Simulation summary

- transition state in the aqueous cleavage of the Ge-Si bond of Ge(SiH3)3-SiH3 (a cluster model of SiGe) by HF2⁻ with NH4⁺, 3 further explicit waters, etchant at 1 mol/L, its parts already together, direct path with no adduct; at this point: Ge-F forms, Si-F forms, Ge-Si breaks and H transfer: B3LYP-D4/C-PCM Ge–Si(leaving group) distance 3.276 Å, magnitude of the imaginary frequency ν‡ 423 cm⁻¹, length of the partially formed Ge-F bond 1.943 Å, angle between the incoming and leaving groups at the reaction center 174 °
- the second transition state in the aqueous oxidation of the Ge-Si bond of GeH(SiH3)2-SiH3 (a cluster model of SiGe) by H2O2 with NH3, 3 further explicit waters, etchant at 1 mol/L, its parts already together, multistep oxidation; at this point: Ge-O forms, Ge-Si breaks, O-O breaks and 2 H transfers: B3LYP-D4/C-PCM Ge–Si(leaving group) distance 2.817 Å, magnitude of the imaginary frequency ν‡ 250 cm⁻¹, length of the partially formed Ge-O bond 2.782 Å, angle between the incoming and leaving groups at the reaction center 36 °
- IM2 in NH3-assisted H2O cleavage of the Ge–Si bond of the SiGe model cluster GeH(OH)2–SiH3 in water, 3 further explicit waters, etchant at 1 mol/L, associative path; at this point: with the bond broken and a new group on the center: B3LYP-D4/C-PCM Ge–Si(leaving group) distance 4.280 Å
- the eighth intermediate in the aqueous oxidation of the Ge-Si bond of Ge(OH)3-SiH3 (a cluster model of SiGe) by peracetic acid with HF, 3 further explicit waters, etchant at 1 mol/L, its parts already together, multistep oxidation; at this point: with the bond broken and nothing in its place: B3LYP-D4/C-PCM Ge–Si(leaving group) distance 4.226 Å
- the intermediate in the aqueous oxidation of the Ge-Si bond of Ge(OH)-Si at a corner of a ten-atom cage cut from silicon and capped with H, as on a (111) face, with Si elsewhere (a cluster model of SiGe) by peracetic acid, 3 further explicit waters, etchant at 1 mol/L, multistep oxidation; at this point: with the bond whole: B3LYP-D4/C-PCM Ge–Si(leaving group) distance 2.408 Å
- second transition state of NH3-aided water attack on the SiGe model cluster GeH(SiH3)(OH)-SiH3 in aqueous solution (Ge–Si cleavage pathway), 3 further explicit waters, etchant at 1 mol/L, associative path; at this point: Ge-Si breaks: B3LYP-D4/C-PCM Ge–Si(leaving group) distance 3.481 Å, magnitude of the imaginary frequency ν‡ 34 cm⁻¹
- the third transition state in the aqueous cleavage of the Ge-Si bond of Ge(SiH3)(OH)2-SiH3 (a cluster model of SiGe) by OH⁻, 6 further explicit waters, etchant at 1 mol/L, associative path; at this point: H transfer: B3LYP-D4/C-PCM Ge–Si(leaving group) distance 4.074 Å, magnitude of the imaginary frequency ν‡ 1115 cm⁻¹
- the first intermediate in the aqueous oxidation of the Ge-Si bond of Ge(OH)-Si at a corner of a ten-atom cage cut from silicon and capped with H, as on a (111) face, with Si elsewhere (a cluster model of SiGe) by H2O2, 3 further explicit waters, etchant at 1 mol/L, multistep oxidation; at this point: with the bond whole: B3LYP-D4/C-PCM Ge–Si(leaving group) distance 2.404 Å